Simulation summary

Crystal & Symmetry & Case & Method & Result \\
\hline
MnIrCoGe & F-43m & at 9 GPa & HSE06 hybrid DFT & volume per atom 13 Å³/atom \\
Ir$_3$RuSr$_8$ & Pm-3m, no. 221 & -1% axial strain in the [111] direction & HISS & DOS near E$_F$ (about ±0.4 eV) 0.592 states/eV per atom; ΔE vs. the undeformed cell 0.156 meV/atom; applied uniaxial stress (σ > 0 for tension) -0.169 GPa \\
AlLiRb$_2$F$_6$ & P-3m1, no. 164 & biaxial ε$_∥$ = -2%, (11-20) plane & HSE06 hybrid DFT & volume per atom 15 Å³/atom \\
VTaB$_4$ & Immm, no. 71 & - & PET-OMat-S (machine-learned potential) & volume per atom 9 Å³/atom \\